Formula	Space group	System	Functional	Remark	Result
Cs$_2$PtAs$_2$	Cmcm, No. 63	-	HSE06	doubtful: it includes the strain energy of another functional's geometry	E$_{form}$ -0.64 eV per atom
rhombohedral cesium indium bismuth iodide Cs2InBiI6	No. 146	-	LDA	doubtful	atomic volume 44.1 Å3/atom
ScTaO$_4$	Pnc2, No. 30	-	MACE-MPA-0+D3(BJ) (machine-learned potential)	-	atomic volume 11.7 Å3/atom
AuPd2CuSn2	P3m1	-	PBEsol	-	lowest optical phonon frequency at Γ (imaginary shown as negative) 41.14 cm⁻¹
NbZrW2C4	Imma	Imma order with 62% unlike pairs	PBEsol	-	E$_{form}$ -0.32 eV per atom
InAl5As4P2	P3m1	-	SCAN	-	directional harmonic mean hole mass ⟨1/m$_h$*⟩⁻¹ 0.339 m0
tetragonal BaCu$_2$S$_2$	-	+1.8% shear strain between [001] and [100]	r2SCAN	-	strain energy per atom 0.577 meV per atom; shearing stress 0.534 GPa
CoPd$_2$Ni$_5$	Cmmm, No. 65	-	PET-OMat-S (machine-learned potential)	-	lowest optical phonon frequency at Γ (imaginary shown as negative) 90.68 cm⁻¹
ZrNbZn$_6$	Cmmm, No. 65	Cmmm order	HISS	doubtful: it includes the strain energy of another functional's geometry	ΔE vs. P4/mmm order 0.755 meV per atom
Sc$_5$As$_4$Se	Immm, No. 71	-	MS0	doubtful: it includes the strain energy of another functional's geometry	E$_{form}$ -1.55 eV per atom
Mo4Se3	R-3m	-	PBEsol	-	E$_{form}$ 0.05 eV per atom
Co$_4$Cu$_3$	I4/mmm, No. 139	-	HSE06	doubtful: the run may have ended in a false, metastable or unconverged electronic or spin state	net magnetization 1.06 μB/atom